Calculated properties

HSE06 at r2SCAN's lattice run on cubic Y2O3 [Ia-3], Al on Y's site next to N on O's site, charge 0, C1 symmetry, local vibrational mode: the 2nd highest of 2, mainly a stretch of O-Al (remark: its lab check passed, but had no case like this; may lie within the host's longitudinal optical band) finished: ν_harm = 634 1/cm
r2SCAN run on cubic SrTiO3 (Pm-3m) with Sn at 6.25% of the Ti positions and a dopant density of 1.0 × 10²¹ /cm³, periodic dopants in charge state q = 0, undoped lattice parameters from r2SCAN, w/o SOC (remark: not checked against measurements; forms that distort the whole host were lower) finished: Ω_cell × rms electron–dopant matrix element Mkk′ for k and k′ 0.80 Å⁻¹ apart at 0.09 eV from the band edge = 120 eV Å³
HSE06 run on monoclinic HfO2 [P21/c], F on O's site next to Zr on Hf's site, charge 0, spin 1/2, on the O site with 3 Hf at a mean 2.08 Å, about C1 symmetry, nucleus: Hf with 7 O at 2.05 to 2.25 Å, 3.36 Å from the atom with the most spin (remark: hardly checked against measurements for such a metal; the isotropic part lacks core polarization) finished: hafnium-177 hyperfine interaction tensor eigenvalue closest to zero = 15.5 MHz, intermediate-magnitude principal value of the ¹⁷⁷Hf hyperfine tensor = 16.5 MHz, largest-magnitude principal value of the ¹⁷⁷Hf hyperfine tensor = 16.9 MHz
r2SCAN run on Pt at the Σ5 symmetric tilt grain boundary on the (310) plane with [001] tilt axis in fcc Cu, solute concentration at the boundary of 1 atom/0.81 nm² (remark: only its sign was checked against measurements) finished: effect of solute on work of separation, per solute atom, Rice-Wang (positive = cohesion-enhancing, negative = embrittling), ground-state solute site on either fracture surface = 0.28 eV, segregation-induced change in ideal work of fracture per unit area, solute at its most stable site on either fracture surface = 0.06 J/m2